Calculated properties

the Ir<sub>2</sub>Sn<sub>3</sub> (100) surface (C2/c) (9.9 Å film) was studied in BLYP (remark: doubtful: it includes the strain energy of another functional's geometry), where its surface energy equals 0.75 J/m². Within PBEsol, the (110) surface of SrCaO2 (P4/mmm) (7.4 Å film) is found to have a surface energy of 0.58 J/m². Within HISS, the (010) surface of KNaTl2O2 (Cm) (3.5 Å film) (remark: doubtful: it includes the strain energy of another functional's geometry) is found to have a surface energy of 0.27 J/m². Within HSE06, the TiNi<sub>2</sub>Al<sub>5</sub> (100) surface (I4/mmm) (5.9 Å film) (remark: doubtful: it includes the strain energy of another functional's geometry) is found to have a surface energy of 1.89 J/m². the Ca<sub>2</sub>Cu<sub>3</sub>Ga (10-10) surface (P6<sub>3</sub>/mmc) (13.8 Å film) was studied in PET-MAD-S 1.6 (machine-learned potential), where its surface energy equals 0.75 J/m². Within PET-OMat-S (machine-learned potential), the In<sub>5</sub>NP<sub>3</sub>As (11-20) surface (R3m) (6.1 Å film) is found to have a surface energy of 0.52 J/m². Within HSE06, the YCo<sub>2</sub>BGe (100) surface (I4mm) (7.4 Å film) (remark: doubtful: it includes the strain energy of another functional's geometry) is found to have a surface energy of 2.12 J/m². Within PET-OMat-S (machine-learned potential), the YSc<sub>2</sub>Ni<sub>3</sub> (110) surface (P4/mmm) (4.5 Å film) is found to have a surface energy of 1.01 J/m².